DFT results

Q: What does DFT (r2SCAN) give for the (001) surface of Ta6Cr5Mn (space group Immm) (6.5 Å film)?
A: The net magnetic moment is 0.85 μB per atom.